Computed values

Within HSE06@PBE, the (010) face of ordered Sn₀.₅Ge₀.₅Te (Cm) (d_slab = 8.6 Å) is found to have an E_vac − E_CBM of 3.83 eV. Al substituting for Si (site 2 of 7) in Ge5Si7 (Cm) (14.3% Al) was studied in PBEsol, where its lattice parameter a equals 13.16 Å, its length of lattice vector b equals 3.911 Å, its c-axis length equals 11.19 Å, its average of the 4 shortest interatomic distances from the doping site equals 2.475 Å and its relative change in volume per atom equals 2.072 %. A sheet of BiSbTe3 (P2/m) (1 layer) was studied in r2SCAN+D3(BJ), where its average electron effective mass equals 0.11 mₑ. MoSi2C3 (P3m1) was studied in r2SCAN, where its ΔE_f equals -0.04 eV per atom. The neutral Cd vacancy (site 2 of 3) in Mg₃Cd₃SeTe₅ (P3m1) (36 atoms/cell) was studied in rev-vdW-DF2 (remark: doubtful), where its total magnetization of the cell equals 0.358 Bohr magnetons and its largest local spin magnetic moment μ_spin equals 0.047 Bohr magnetons. A two-dimensional crystal of MnPS₃ (C2/m) (layer count 2) was studied in LDA (remark: not the ground state), where its net spin moment equals 0.98 μ_B/atom. BaSrTiSnO₆ (Pmmm) was studied in PBE, where its ΔE_f equals -2.66 eV per atom. ordered Hf₀.₅Zr₀.₅O₂ (P2₁) was studied in SevenNet-l3i5 (machine-learned potential), where its mean atomic volume equals 12.0 A^3/atom. A neutral Ag antisite on the Au site in AuAgIn (F-43m) (24-atom supercell, elemental reference states) was studied in MACE-MPA-0 (machine-learned potential), where its ΔE_f equals 0.51 eV. ordered Ga₀.₅Al₀.₅ (R-3m) was studied in PBEsol, where its lattice parameter a equals 2.884 Å, its volumetric mass density equals 4.804 g/cm^3 and its average distance from Ga to its 12 nearest neighbors equals 2.870 Å. The neutral Li vacancy (next to 8 Li) in cubic Li₃Sb (32 atoms/cell) was studied in PBE, where its mean outward NN displacement Δr around the defect equals -0.147 Å and its maximum change in position of a host atom equals 0.147 Å. Within PBEsol, the (010) face of CdBiO₂Br (P2₁/m) (d_slab = 6.3 Å) is found to have a surface energy γ of 0.50 J/m2.